{"formula": "MnCr2SeS3", "sg": "Cm", "experiment": "MnCr2SeS3 (spinel, Fd-3m): saturation moment per atom 0.42 μB (1.5 K, extrapolated to zero field, magnetization)", "xc": "r2SCAN", "maximum magnetic moment on an individual atom [μB]": 4.29, "saturation magnetization [T]": 0.98, "ferromagnetic stabilization energy relative to the lowest competing magnetic order [meV per magnetic atom]": 17}
{"formula": "Nb2Mo2Fe3", "sg": "P6/mmm", "xc": "r2SCAN", "maximum magnetic moment on an individual atom [μB]": 2.38, "saturation magnetization [T]": 0.00, "magnitude of the spin polarisation of the Fermi-level density of states [%]": 0.0, "ferromagnetic stabilization energy relative to the lowest competing magnetic order [meV per magnetic atom]": -46}